First-principles data

cubic Si (silicon) (Fd-3m, No. 227), Cr_Si at a 60-degree perfect dislocation, Burgers vector 1/2⟨110⟩, line along ⟨110⟩, glide plane (111), core structure: glide set, with a 5/7 ring and its core atoms paired along the line, one defect per 15.4 Å of line | HSE06 on r²SCAN geometries (remark: the same calculation in r2SCAN missed its lab check) | binding energy to the dislocation (positive if they attract, charge 0) 1.43 eV
cubic Mo (molybdenum) (Im-3m, No. 229), Mo-site Re impurity at the mixed dislocation (b = 1/2⟨111⟩, character angle 71°), dislocation with b = 1/2⟨111⟩ lying along ⟨111⟩ in the (110) slip plane, defect–image distance 8.1 Å along the line | RPBE on PBEsol geometries (remark: the same calculation in r2SCAN missed its lab check in other metals) | binding energy to the dislocation (positive if they attract) 0.23 eV
cubic GaP (gallium phosphide) (F-43m, No. 216), Mg_Ga at the Ga core of the Lomer edge dislocation, Burgers vector 1/2⟨110⟩, line along ⟨110⟩, glide plane (001), core structure: 5/7 ring, one defect per 15.4 Å of line | HSE06 on r²SCAN geometries (remark: the same calculation in r2SCAN missed its lab check in Si; includes the potential of a charged line, which depends on the cell; the crystal between the cell's cores is strongly sheared) | binding energy to the dislocation (positive if they attract, Fermi level 0.5 eV above the valence band) 0.92 eV | binding energy to the dislocation (positive if they attract, Fermi level 1.59 eV above the valence band) 0.48 eV
cubic GaSb (gallium antimonide) (F-43m, No. 216), Te_Sb at the Ga core of the 90° Shockley partial dislocation, Burgers vector 1/6⟨112⟩, line along ⟨110⟩, glide plane (111), core structure: glide set, with the double-period reconstruction, one defect per 17.3 Å of line | HSE06 on r²SCAN geometries (remark: the same calculation in r2SCAN missed its lab check in Si; includes the potential of a charged line, which depends on the cell; an electronic state is unsure) | binding energy to the dislocation (positive if they attract, Fermi level 0.1 eV above the valence band) 0.47 eV | binding energy to the dislocation (positive if they attract, Fermi level 0.68 eV above the valence band) 0.47 eV
hexagonal AlN (aluminum nitride) (P6_3mc, No. 186), Y_Al at an (a+c)-type threading mixed dislocation, 1/3⟨11-23⟩(1-100) slip system, dislocation line along [0001], lowest-energy core configuration found, 1 defect per 10.0 Å of dislocation length | HSE06 on r²SCAN geometries (remark: the same calculation in r2SCAN missed its lab check in Si; may not be converged with the cell's size) | binding energy to the dislocation (positive if they attract, Fermi level 1.35 eV above the valence band) 2.61 eV | binding energy to the dislocation (positive if they attract, Fermi level 4.15 eV above the valence band) 3.00 eV
cubic SiC (silicon carbide) (F-43m, No. 216), vacant C site at the perfect dislocation of pure screw character, Burgers vector 1/2⟨110⟩, line along ⟨110⟩, core structure: glide set, reconstructed with a double period, one defect per 12.3 Å of line | dielectric-dependent r²SCAN hybrid on r²SCAN geometries (remark: the same calculation in r2SCAN missed its lab check in Si; may include the metastable core's own relaxation) | binding energy to the dislocation (positive if they attract, charge +2) 2.38 eV
cubic Ta (tantalum) (Im-3m, No. 229), substitutional V on the Ta site at the 1/2⟨111⟩ screw dislocation, 1/2⟨111⟩ dislocation, line along ⟨111⟩, one defect every 8.5 Å along the dislocation | RPBE on PBEsol geometries (remark: the same calculation in r2SCAN missed its lab check) | binding energy to the dislocation (positive if they attract) 0.08 eV
cubic C (carbon) (Fd-3m, No. 227), C-site O impurity at the 30-degree Shockley partial dislocation, Burgers vector 1/6⟨112⟩, line along ⟨110⟩, glide plane (111), core structure: glide set, with its core atoms paired along the line, one defect per 10.1 Å of line | dielectric-dependent r²SCAN hybrid on r²SCAN geometries (remark: the same calculation in r2SCAN missed its lab check in Si) | binding energy to the dislocation (positive if they attract, charge 0) 3.25 eV
cubic Nb (niobium) (Im-3m, No. 229), substitutional Ge on the Nb site at the 1/2⟨111⟩ screw dislocation, 1/2⟨111⟩ dislocation, line along ⟨111⟩, one defect every 8.5 Å along the dislocation | RPBE on PBEsol geometries (remark: the same calculation in r2SCAN missed its lab check in other metals) | binding energy to the dislocation (positive if they attract) 0.21 eV
hexagonal ZnO (zinc oxide) (P6_3mc, No. 186), substitutional Cu on the Zn site at a pure-edge threading dislocation (b = a), Burgers vector 1/3⟨11-20⟩, line along [0001], glide plane (1-100), core structure: 8 ring, one defect per 10.4 Å of line | HSE06 on r²SCAN geometries (remark: the same calculation in r2SCAN missed its lab check in Si) | binding energy to the dislocation (positive if they attract, Fermi level 0.21 eV above the valence band) 0.71 eV | binding energy to the dislocation (positive if they attract, Fermi level 2.45 eV above the valence band) 0.71 eV
GaAs (F-43m), Bi on As's site at the Ga core of the Frank partial of vacancy type, Burgers vector 1/3⟨111⟩, line along ⟨110⟩, fault plane (111), lowest core structure found, one defect per 16.0 Å of line | r2SCAN meta-GGA (remark: this method missed its lab check in Si) | binding energy to the dislocation (positive if they attract, Fermi level 0.09 eV above the valence band) 0.74 eV | binding energy to the dislocation (positive if they attract, Fermi level 0.85 eV above the valence band) 0.74 eV
cubic W (tungsten) (Im-3m, No. 229), Cu substituting for W at a ⟨100⟩ edge dislocation, Burgers vector b = ⟨100⟩, ξ = ⟨011⟩, glide on (011), linear defect density of 1 per 8.9 Å | GGA-PBEsol (remark: the same calculation in r2SCAN missed its lab check) | binding energy to the dislocation (positive if they attract) 2.15 eV